r2SCAN meta-GGA predicts that CsNiO (space group Cmcm) has a cell volume per atom of 25.1 A^3/atom.
HSE06 hybrid DFT gives CdHg₂O₆S (space group P1̄) a calculated band gap of 3.10 eV.
r2SCAN meta-GGA predicts that CaEu3N2Br2 (space group Cm) has a cell volume per atom of 22.0 A^3/atom.
DD-r²SCANH with spin-orbit coupling gives AsFSrZn (space group P4/nmm) a DD-r2SCANH minimum direct gap minus fundamental gap of 0.00 eV.
r2SCAN meta-GGA predicts that Au₄BiCe (space group F4̄3m) has a calculated band gap of 0.00 eV.
r²SCAN+rVV10 predicts that Li₂Mn₂OSe₂ (space group I4/mmm) has a theoretical density of 4.38 g/cm^3, a formation energy with respect to competing phases of 32 meV/atom and a crystal binding energy relative to isolated atoms of 4.03 eV per atom.
r2SCAN meta-GGA gives GdN₂Zr (space group R3̄m) a K0 of 210 GPa.
r2SCAN meta-GGA predicts that Ba3CuCoVO8 (space group Cm) has a formation energy from the elements of -2.38 eV per atom.
r2SCAN meta-GGA gives CrMgO₆V₂ (space group R3) a theoretical density of 4.64 g/cm^3 and a crystal binding energy relative to isolated atoms of 5.81 eV per atom.
r2SCAN meta-GGA gives Ni₃TiZr₅ (space group Fmmm) a cell volume per atom of 17.7 A^3/atom.
r2SCAN meta-GGA gives BaLiMg (space group P4₁22) a magnetic moment per atom of 0.00 μ_B/atom.
r²SCAN+rVV10 predicts that KNbO₈V₂ (space group P3̄m1) has a theoretical density of 3.17 g/cm^3, a formation energy with respect to competing phases of 9 meV/atom and a crystal binding energy relative to isolated atoms of 6.03 eV per atom.